Computed values

DFT (r2SCAN) predicts that B1 Sn1 Ti2 (space group Cmcm, No. 63) has a mass density of 6.41 g/cm³, an energy of cohesion of 5.19 eV/atom and a Fermi-level density of states of 0.668 per eV per atom.